First-principles data

Compound; Case; Functional; Remark; log10(k_rev/s⁻¹) with zero-point energy correction at 125 °C; log10(k_rev/s⁻¹) with zero-point energy correction at 400 °C
a regular N atom near the interface of nitrided SiO2 on the polar faces of 4H-SiC; 1.1 Å into the amorphous SiO2 from interface 1, the Si face, (0001), of 4H-SiC against nitrided SiO2, total charge +1, reaction: H in a bond of the channel → H on the interface's N; HSE06 + transition-state theory with a kT/h prefactor; "one path at one site in one model; the products have a lower arrangement; not checked against measurements"; -1.1; 4.9
AsGaIn≡As• centre near the interface of Al2O3 on As-terminated In0.5Ga0.5As(001); 1.3 Å into the In0.5Ga0.5As from interface 1, the upper As-terminated (001) face of In0.5Ga0.5As against Al2O3, total charge 0, reaction: As-H + H2O → As-OH + H2; r2SCAN+rVV10 + transition-state theory with a kT/h prefactor; "one path at one site in one model; an end point may not be fully relaxed; more than one step, with one saddle converged; the path dips below its end; not checked against measurements"; -1.8; 4.4
regular near-interface Si–Si bond in SiO2/Si0.5Ge0.5(001) (Si0.5Ge0.5 pseudomorphic to Si); 1.6 Å into the Si0.5Ge0.5 from interface 1, total charge 0, reaction: Si-Si + H2 → Si-H + H-Si; HSE06 + transition-state theory with a kT/h prefactor; "one path at one site in one model; not checked against measurements"; -6.5; 1.7
oxygen vacancy (V_O) close to the interface between amorphous HfO2 and amorphous InGaZn4O7; 1.8 Å into the amorphous InGaZn4O7 from interface 1, total charge +1, reaction: H in the O vacancy → the vacancy + H on a nearby anion; r2SCAN + transition-state theory with a kT/h prefactor; "one path at one site in one model; the products have a lower arrangement; not checked against measurements"; 4.7; 8.3
oxygen vacancy near the a-SiO2/a-InGaZnO4 interface (model 2); 1.3 Å into the amorphous InGaZnO4 from interface 2, total charge 0, reaction: the O vacancy + H2 → 2 H on its cations; HSE06 + transition-state theory with a kT/h prefactor; "one path at one site in one model; an end point may not be fully relaxed; more than one step, with one saddle converged; not checked against measurements"; -4.2; 3.0
ordinary Ge–Ge bond in the vicinity of the Ge(001)/GeO2 interface; 1.1 Å into the Ge from interface 1, total charge 0, reaction: Ge-Ge + H2 → Ge-H + H-Ge; r2SCAN+rVV10 + transition-state theory with a kT/h prefactor; "one path at one site in one model; not checked against measurements"; -4.3; 3.0
regular zinc-oxygen bond near the interface of amorphous HfO2 on amorphous InGaZnO4; 0.4 Å into the amorphous HfO2 from interface 1, total charge 0, reaction: Zn-O + H2 → Zn-H + H-O; HSE06 + transition-state theory with a kT/h prefactor; "one path at one site in one model; the products have a lower arrangement; not checked against measurements"; 9.4; 11.1
a Si dangling bond (backed by two Si and one O) near the interface of HfO2/SiO2 on Si(001); 0.6 Å into the Si from interface 1, the upper (001) face of Si against SiO2, total charge 0, reaction: Si-H + H2O → Si-OH + H2; r2SCAN + transition-state theory with a kT/h prefactor; "one path at one site in one model; the products have a lower arrangement; not checked against measurements"; -6.8; 1.5
a Ge dangling bond (backed by two Si and one Ge) near the interface of SiO2 on relaxed Si0.75Ge0.25(001); 1.4 Å into the Si0.75Ge0.25 from interface 1, total charge 0, reaction: Ge• + H2 → Ge-H + H; r2SCAN + transition-state theory with a kT/h prefactor; "one path at one site in one model; the released atom ends up bonded, not free; the same calculation in HSE06 missed its lab check"; 4.0; 7.9
Ge2O≡Si• center near the interface of HfO2/SiO2 with Si0.75Ge0.25(001) coherently strained to Si; 0.4 Å into the Si0.75Ge0.25 from interface 4, the lower (001) face of Si0.75Ge0.25 against SiO2, total charge 0, reaction: Si-H + H′2 → Si-H′ + HH′; r2SCAN+rVV10 + transition-state theory with a kT/h prefactor; "one path at one site in one model; the same calculation in HSE06 missed its lab check"; -16.3; -4.2
threefold-coordinated Ga atom with one dangling bond and three N neighbours, near the interface between Al2O3 and Al0.25Ga0.75N(0001); 0.9 Å into the Al0.25Ga0.75N from interface 1, the Ga face, (0001), of Al0.25Ga0.75N against Al2O3, total charge +1, reaction: Ga-H + H on an anion → bare Ga + H2; HSE06 + transition-state theory with a kT/h prefactor; "one path at one site in one model; not checked against measurements"; 10.3; 11.6
an O vacancy near the interface of amorphous Al2O3 on amorphous InGaZn4O7; 2.6 Å into the amorphous InGaZn4O7 from interface 2, total charge +1, reaction: H in the O vacancy → the vacancy + H on a nearby anion; HSE06 + transition-state theory with a kT/h prefactor; "one path at one site in one model; the products have a lower arrangement; not checked against measurements"; 9.2; 11.0